HfTiMoB2 [Amm2] was studied in isotropic Eliashberg theory in PBEsol, where its Tc (isotropic Migdal–Eliashberg) equals 0.9 K.

aluminum antimonate [#13] was studied in DD-r2SCANH with spin-orbit coupling, where its DD-r2SCANH minimum direct gap minus fundamental gap equals 0.00 eV.

BaPdTi2O6 [Cmmm] was studied in r2SCAN+rVV10, where its calculated band-gap energy equals 1.87 eV.

Within r²SCAN, Cu3LaSe3 [#162] is found to have a me* of 1.04 m_0.

molybdenum monocarbide [#109] was studied in DFT-LDA, where its 1/α at 30.4 nm (TDDFT) equals 9.6 nm, its 1/α at 58.4 nm (TDDFT) equals 5.0 nm, its TDDFT reflectance at 30.4 nm equals 1.65 % and its TDDFT reflectance at 58.4 nm equals 33.1 %.

Within HSE, TiKPSe5 [#12] is found to have a calculated band-gap energy of 1.64 eV.

Within r²SCAN, Zn2Cu2PdCa [#38] is found to have an E_f of -0.37 eV/atom.

Within r²SCAN, TiY2GeO7 [#8] is found to have a magnetic moment of 0.00 μ_B/atom.

Within r2SCAN+rVV10, lanthanum oxyiodide [#129] is found to have a highest Γ-point phonon frequency without LO–TO splitting of 460 cm⁻¹, a position of the strongest Raman peak between 120 and 400 cm⁻¹ of 310 cm⁻¹, a Raman scattering efficiency of the strongest peak in the 120–400 cm⁻¹ range of 133.3 10⁻⁹ per cm and steradian, a total Raman dS/dΩ (non-LO modes, 120–400 cm⁻¹) of 143.2 10⁻⁹ per cm and steradian and a fraction of the full spectrum's integrated Raman intensity due to the strongest line from 120 to 400 cm⁻¹ of 19 %.

Zr3Po3I2Cl12 [P2] was studied in r2SCAN with spin-orbit coupling, where its r²SCAN spin-splitting energy ΔE at the CBM equals 255 meV, its linear spin-splitting coefficient at the conduction band minimum (r2SCAN) equals 2.09 eV Å, its Rashba character of the spin texture around the conduction band minimum in r²SCAN equals 0.0 %, its fraction of the CBM spin texture along a single axis (r2SCAN) equals 100 %, its r²SCAN-calculated overall uniaxial share of spin polarisation at the conduction band edge equals 100 % and its valley splitting at the valence band maximum (r2SCAN) equals 0.000 meV.

Within PBEsol with the coupling to phonons, A15 ReMo3 is found to have a γ of 12.09 mJ/(mol K²).

Within GGA-PBEsol, LiScC2N4 [#10] is found to have an E_f of -0.75 eV/atom.

Within r²SCAN, SrPbTe2O6 [#1] is found to have an atomic volume of 18.2 Å³ per atom.

GaMoB [#63] was studied in GGA-PBEsol, where its mean linear thermal expansion coefficient at 300 K (full QHA, PBEsol) equals 8.6 ppm/K and its PBEsol percentage of the other modes' thermal expansion cancelled at 300 K by phonons that stiffen on expansion equals 0.0 %.

Within r2SCAN+rVV10, lithium hexafluoroaluminate [#167] is found to have a lowest zone-centre optical mode frequency of 56 cm⁻¹ and a max. Gamma-point phonon frequency (incl. LO/TO splitting) of 734 cm⁻¹.

Within r2SCAN+rVV10, averaged at 300 K, SeSBr2 [#9] is found to have a ⟨mh*⟩ of 1.12 m_0.

Within r²SCAN, Ca3Al2P4 [C2/c] is found to have an atomic volume of 22.3 Å³ per atom.

The (211) surface plane of beta-magnesium hydride [#205] was studied in r²SCAN, where its surface energy σ equals 0.59 J m⁻².

γ-InSe [R3m] (gap: HSE06, wavelength: 589, thickness: 500) was studied in r2SCAN+rVV10, where its calculated Kane parameter Ep for the transition across the lowest direct bandgap equals 3.09 eV.

TlKCl2 [#123] was studied in r2SCAN+rVV10, where its theoretical density equals 4.89 g/cc, its energy relative to the most stable decomposition products equals 17 meV atom⁻¹ and its cohesive energy Ec equals 3.21 eV/atom.

NaAlSi3O8 [P-4] was studied in r²SCAN (remark: without LO-TO splitting), where its highest phonon wavenumber at q = 0 (without LO–TO splitting) equals 1133 cm⁻¹.

Within HSE, CaIO4H [#1] is found to have a calculated band-gap energy of 4.77 eV.

Within r²SCAN, ZnSrAsH [#156] is found to have a me* of 0.18 m_0.

SbSiTe3 [#148] was studied in r2SCAN+rVV10, where its atomic volume equals 32.4 Å³ per atom.